| crystal | system | method | remark | log10 of the rate of crossing the barrier in s⁻¹ (from the gas at 1 Torr, per free site, 250 °C) | log10 of the rate of crossing the barrier in s⁻¹ (from the gas at 1 Torr, per free site, 600 °C) | log10 of the rate constant of crossing the barrier in s⁻¹ (from the adsorbed state, 25 °C) | log10 of the rate constant of crossing the barrier in s⁻¹ (from the adsorbed state, 250 °C) | log10 of the rate constant of crossing the barrier in s⁻¹ (from the adsorbed state, 600 °C) |
|---|---|---|---|---|---|---|---|---|
| α-quartz SiO2(10-10) with 7.6 × 10¹⁴ vicinal silanols cm⁻² | etch step (*O)Si(OH)3 + H2O(g) → *OH + Si(OH)4(g) (H2O breaking the last Si-O back bond; once the site has reacted with 2 H2O), 1.31 nm² cell | transition-state theory on HSE06-D3(BJ)//r²SCAN+rVV10 with a ωB97M-V cluster correction | r2SCAN+rVV10 missed its lab check on barriers; the products lie above the transition state | -5.4 | -2.3 | -11.4 | -0.7 | 4.9 |